At the r2SCAN level, Fe3 Ni5 (11-20) (space group R3m, no. 160) (4.9 Å thick) shows a magnetic moment of 1.61 Bohr magnetons per atom.
According to HSE06, Fe1 Mg1 Pt1 Rh1 (110) (space group F-43m, no. 216) (6.4 Å thick) has a magnetic moment of 1.10 Bohr magnetons per atom.
According to HSE12s, Cu1 Mn1 Pt3 (001) (space group Cmcm, no. 63) (7.7 Å thick) (remark: not the ground state) has a magnetic moment of 1.02 Bohr magnetons per atom.
According to PBEsol, Fe3Co5Ni2 (space group Cm) has a magnetic moment of 1.64 Bohr magnetons per atom.